Computed values

Q: What does PBEsol give for TaNb2 in I4/mmm, no. 139?
A: The E_f is -0.01 eV/atom.

Q: What does PBEsol give for B3 zinc monoxide?
A: The E_f is -1.48 eV/atom.
Experimentally, ZnO (zincite, P63mc) has a formation enthalpy of -348 kJ/mol (298 K).